First-principles data

optB88-vdW run on YRu [P63/mmc, no. 194] finished: density of states within about 0.2 eV of the Fermi level = 0.434 states/eV per atom, mean Fermi velocity = 6.376 10⁵ m/s
HSE06 hybrid DFT run on SrLaO4 [Cm, no. 8] finished: density of states within about 0.2 eV of the Fermi level = 0.445 states/eV per atom
LAK run on rock-salt TaC [Fm-3m], +3% uniaxial strain along [111], other dimensions held finished: density of states within about 0.2 eV of the Fermi level = 0.309 states/eV per atom, mean Fermi velocity = 9.823 10⁵ m/s, energy relative to the unstrained cell = 17.15 meV/atom, uniaxial stress, positive in tension = 16.09 GPa
SCAN+rVV10 run on BaLuPd2Ga2 [P-3m1, no. 164] finished: density of states within about 0.2 eV of the Fermi level = 0.660 states/eV per atom
BEEF-vdW run on LaPdMnGe2 [I-4m2, no. 119] finished: density of states within about 0.2 eV of the Fermi level = 0.448 states/eV per atom, spin polarisation near the Fermi level = -0.63 %, largest spin moment on one atom = 3.585 μB
r2SCAN meta-GGA run on SrNb2Cu2 [I4/mmm, no. 139], on the lattice of SrNb2Ir2 finished: density of states within about 0.2 eV of the Fermi level = 1.506 states/eV per atom
r2SCAN meta-GGA run on YPd6Zn [P4/mmm] finished: density of states within about 0.2 eV of the Fermi level = 0.867 states/eV per atom
optB88-vdW run on Ge3S2Se4 [P-3m1, no. 164] finished: density of states within about 0.2 eV of the Fermi level = 0.163 states/eV per atom
SCAN+rVV10 run on AgCuSn2 [P4/mmm, no. 123] finished: density of states within about 0.2 eV of the Fermi level = 0.306 states/eV per atom, mean Fermi velocity = 10.25 10⁵ m/s
DFT (PBEsol) run on CrNi5 [Cmmm, no. 65] finished: density of states within about 0.2 eV of the Fermi level = 1.481 states/eV per atom, spin polarisation near the Fermi level = 18.39 %, shear modulus (Hill average) = 111.1 GPa, Young's modulus (Hill average) = 287.7 GPa, largest spin moment on one atom = 1.169 μB, Poisson's ratio (Hill average) = 0.294
r2SCAN+D3(BJ) run on V3Ir5 [Amm2, no. 38] finished: density of states within about 0.2 eV of the Fermi level = 0.739 states/eV per atom
DFT-LDA run on ordered ZrS0.5Se0.5Te [P3m1, no. 156] finished: density of states within about 0.2 eV of the Fermi level = 0.260 states/eV per atom
MS0 run on Pt3Rh [Pm-3m, no. 221], at 6 GPa finished: density of states within about 0.2 eV of the Fermi level = 1.595 states/eV per atom, mean Fermi velocity = 3.484 10⁵ m/s
LAK run on Cu3AsS4 [P-43m], +2% uniaxial strain along [110], other dimensions held finished: density of states within about 0.2 eV of the Fermi level = 0.288 states/eV per atom
PBEsol+SOC run on CaLaGa4 [Imm2, no. 44] finished: density of states within about 0.2 eV of the Fermi level = 0.509 states/eV per atom
HSE06 hybrid DFT run on LaYBi2 [R-3m, no. 166], -0.5% biaxial strain in the (10-10) plane finished: density of states within about 0.2 eV of the Fermi level = 0.099 states/eV per atom, energy relative to the unstrained cell = 0.517 meV/atom, mean in-plane stress, positive in tension = -0.484 GPa
r2SCAN meta-GGA run on ordered Hf0.5Zr0.5Ni2 [F-43m, no. 216] finished: density of states within about 0.2 eV of the Fermi level = 0.740 states/eV per atom
r2SCAN+SOC run on AgAuSn8 [C222, no. 21] finished: density of states within about 0.2 eV of the Fermi level = 0.432 states/eV per atom
r2SCAN meta-GGA run on CSi3 [P2/m, no. 10] finished: density of states within about 0.2 eV of the Fermi level = 0.176 states/eV per atom
DFT-LDA run on MnFe2Ni [I4/mmm], -1% biaxial strain in the (001) plane (remark: doubtful) finished: density of states within about 0.2 eV of the Fermi level = 1.100 states/eV per atom, mean Fermi velocity = 2.513 10⁵ m/s, spin polarisation near the Fermi level = -18.14 %, largest spin moment on one atom = 1.853 μB
GAM run on ZrNi2Si2 [I4/mmm, no. 139], -0.75% biaxial strain in the (110) plane finished: density of states within about 0.2 eV of the Fermi level = 0.594 states/eV per atom, energy relative to the unstrained cell = 2.517 meV/atom, mean in-plane stress, positive in tension = -3.698 GPa
DFT (PBEsol) run on VW [Fd-3m, no. 227], +1.5% biaxial strain in the (111) plane finished: density of states within about 0.2 eV of the Fermi level = 0.871 states/eV per atom, mean Fermi velocity = 5.242 10⁵ m/s, energy relative to the unstrained cell = 6.630 meV/atom, mean in-plane stress, positive in tension = 4.989 GPa
HSE06 hybrid DFT run on TaW2Mo [C2/m, no. 12] finished: density of states within about 0.2 eV of the Fermi level = 0.290 states/eV per atom, mean Fermi velocity = 8.846 10⁵ m/s
HSE06 hybrid DFT run on Au3Ga2B [Pmm2, no. 25], on the lattice of Ir3Ga2B finished: density of states within about 0.2 eV of the Fermi level = 0.187 states/eV per atom
vdW-DF-C09 run on TiCuIn [P63/mmc] finished: density of states within about 0.2 eV of the Fermi level = 0.888 states/eV per atom
SCAN run on SrNiZnAl2 [I4mm, no. 107], on the lattice of SrPtZnAl2 finished: density of states within about 0.2 eV of the Fermi level = 0.597 states/eV per atom
HSE06 hybrid DFT run on V2MoRu [Fm-3m, no. 225] finished: density of states within about 0.2 eV of the Fermi level = 0.216 states/eV per atom
HSE06 hybrid DFT run on Ir3Ga2Al [P4/mmm] finished: density of states within about 0.2 eV of the Fermi level = 0.199 states/eV per atom, shear modulus (Hill average) = 93.85 GPa, Young's modulus (Hill average) = 250.4 GPa, elastic constant C11 = 384.1 GPa, elastic constant C12 = 187.0 GPa, elastic constant C13 = 185.0 GPa
HISS run on Nb5Fe [P4/mmm, no. 123] finished: density of states within about 0.2 eV of the Fermi level = 0.733 states/eV per atom, spin polarisation near the Fermi level = 14.21 %, largest spin moment on one atom = 2.865 μB
BEEF-vdW run on VAu [P4/nmm, no. 129] finished: density of states within about 0.2 eV of the Fermi level = 1.164 states/eV per atom, mean Fermi velocity = 2.717 10⁵ m/s, largest spin moment on one atom = 0.000 μB
WC run on ZrRuNiGa [F-43m, no. 216] finished: density of states within about 0.2 eV of the Fermi level = 0.718 states/eV per atom, mean Fermi velocity = 3.510 10⁵ m/s
DFT (PBEsol) run on corundum-type vanadium trioxide [R-3c, no. 167], -3.6% biaxial strain in the (10-10) plane finished: density of states within about 0.2 eV of the Fermi level = 0.445 states/eV per atom, spin polarisation near the Fermi level = 43.42 %, largest spin moment on one atom = 0.820 μB; vs measured: unstrained V2O3 (R-3c): ordered moment = 1.2 μB (for V)